Simulation summary

DFT (LDA) predicts that Nb1 S4 Ta1 [P2/m, #10] (remark: doubtful: it includes the strain energy of another functional's geometry) has an E_mix (ref. TaS2 and NbS2, both P-3m1) of -1.774 meV per atom.